DFT results

tetragonal BiNiO₂F (space group P4mm) was studied in HSE06, where its theoretical least direct gap equals 2.59 eV. Within r²SCAN, BaTi2Se5 (space group P21/m) is found to have a density of 5.07 g/cm³, an energy above competing phases of 28 meV/atom, a cohesive energy of 4.57 eV/atom and a states at Fermi level of 0.29 per eV per atom.